cubic Cr2Ir (Fd-3m) / AM05 / enthalpy of formation: -0.1 eV/atom
rhombohedral Rb3K2AgSb2 (R-3m) / PET-OMAD-S+D3(BJ) (machine-learned potential) / average volume per atom: 35 Å³/atom